DFT results

Formula & System & Functional & Remark & Distance between the attacked La and the leaving O [Å] & La–O distance (attacked atom to the molecule's O) [Å] & O(molecule)–H(transferred) distance [Å] & Distance d(O–H) between the leaving and transferred atoms [Å] \\
\hline
amorphous LaAlO3 & reaction La-O + CH3OH → La-OCH3 + H-O of one molecule with one La-O bond, at one 2.45 Å bond picked for a low transition state, with the attacked La bonded to 7 O, and the leaving O to 1 Al and 2 La at angles of 96° and 122° to the bond, in the product & r²SCAN+rVV10 & a learned potential made the glass; other bonds change too; the molecule falls apart with no barrier; the attacked bond doesn't fully break & 2.78 & 2.54 & 1.60 & 1.01 \\